First-principles data

## Sr2SnSe4 (space group Ama2), Bi substituting for Se (4-fold site), 1 in 16
r²SCAN+D3(BJ)-ATM results
substitution energy: 2.85 eV

## scandium nickel aluminum nitride (ScNiAlN) (space group No. 129)
PET-OMat-S (machine-learned potential) results
lowest optical phonon at the zone centre (negative if imaginary): 134.8 cm⁻¹

## intermetallic Co2Ni (space group No. 139)
DFT (PBEsol) results
lattice constant a: 2.445 Å
lattice constant c: 10.42 Å
density: 9.416 g/cm³
mean distance to the nearest neighbour: 2.436 Å
shortest distance between two atoms: 2.431 Å

## zirconium titanium palladium telluride (Zr2TiPdTe8) (space group No. 6)
r²SCAN+rVV10 results
mean spacing of the layers: 6.613 Å

## intermetallic VCr2Rh5 (space group No. 139)
DFT (PBEsol) results
formation energy: -0.16 eV per atom

## intermetallic V3PdCu (space group No. 107), neutral antisite copper on the palladium sublattice (Cu_Pd), vs. pure elements, 25 atoms/cell
r²SCAN+SOC results
remark: doubtful: it includes the strain energy of another functional's geometry
formation energy: 0.69 eV

## intermetallic Pd7Cu5 (space group No. 12), (100) surface plane, 10.8 Å slab
MEAM (force field) results
surface energy: 1.55 J/m²

## Hf4BN3 (space group No. 221), neutral boron vacancy (V_B), supercell of 32 atoms
HSE12s results
density of states within about 0.4 eV of the Fermi level: 0.245 states/eV per atom